{"compound": "Zn2Ru2LaC", "space_group": "P4/mmm", "method": "MS-PBEl", "average DOS within approximately ±0.4 eV of the Fermi level [states/eV per atom]": 0.463}
{"compound": "Ir2WV", "space_group": "P4/mmm", "system": "neutral hydrogen in an interstitial position, 32-atom supercell", "method": "DFT-r2SCAN", "average DOS within approximately ±0.4 eV of the Fermi level [states/eV per atom]": 0.688}
{"compound": "Re2Hf13Te10", "space_group": "I4", "system": "long dopant–dopant distance", "method": "DFT-HSE06", "average DOS within approximately ±0.4 eV of the Fermi level [states/eV per atom]": 0.310}
{"compound": "Ni2MoGe3", "space_group": "Pmc21", "method": "DFT-PBEsol", "average DOS within approximately ±0.4 eV of the Fermi level [states/eV per atom]": 0.314, "VRH shear modulus G [GPa]": 92.06, "E_Hill [GPa]": 234.6, "Voigt-Reuss-Hill Poisson ratio ν_VRH": 0.274, "v_L (polycrystal) [km/s]": 5.853, "transverse wave speed c_T in a polycrystalline solid [km/s]": 3.265}
{"compound": "Ti2N2S", "space_group": "P63/mmc", "system": "arsenic substitutional on sulfur, 1 out of 6", "method": "DFT-PBEsol", "average DOS within approximately ±0.4 eV of the Fermi level [states/eV per atom]": 0.161}
{"compound": "Hf2Si (dihafnium silicide)", "space_group": "I4/mcm", "system": "cadmium substitutional on silicon, with 25% cadmium", "method": "DFT-HSE06", "average DOS within approximately ±0.4 eV of the Fermi level [states/eV per atom]": 0.525}
{"compound": "SnGaAg4", "space_group": "C2/m", "system": "neutral boron in an interstitial position, 24-atom supercell", "method": "DFT-PBEsol", "average DOS within approximately ±0.4 eV of the Fermi level [states/eV per atom]": 0.289}
{"compound": "ZrAlTe", "space_group": "P4/nmm", "method": "DFT-r2SCAN", "average DOS within approximately ±0.4 eV of the Fermi level [states/eV per atom]": 0.648}